Q: What does HSE06 hybrid DFT give for LaV₆Sn₆ (P6/mmm, no. 191)?
A: The density of states within about 0.4 eV of the Fermi level is 0.378 states/eV per atom.

Q: What does HSE06 hybrid DFT give for palladium-site indium (In_Pd) in PdTe₅ (P2/m, no. 10) (1-in-4 replacement)?
A: The density of states within about 0.4 eV of the Fermi level is 0.332 states/eV per atom.